Simulation summary

amorphous InGaZnO4 surface with an OH density of 6.9 nm⁻², reaction O-SnBr3* + H2O → O-SnBr2(OH)* + HBr (co-reactant's ligand exchange; following O-H* + SnBr4 → O-SnBr3* + HBr; the grafted Sn is bonded to three O of the surface), in-plane supercell area 1.16 nm² | r2SCAN+rVV10 (remark: one patch of a glass that a learned potential made; other bonds change too) | bond distance of the new Sn-O bond in the product state: 2.09 Å
α-cristobalite SiO2(101) with 4.9 single silanols per nm², reaction O-H* + SnI4 → O-SnI3* + HI (first ligand exchange), 1.63 nm² cell | r2SCAN+rVV10 | final-state Sn–O bond length (new bond): 1.97 Å